Q: What does HSE06 give for Ag3NSeO3 [R3c]?
A: The calculated VBM–CBM gap is 2.04 eV.

Q: What does HSE06 give for WAsS2 [P3]?
A: The calculated VBM–CBM gap is 1.26 eV.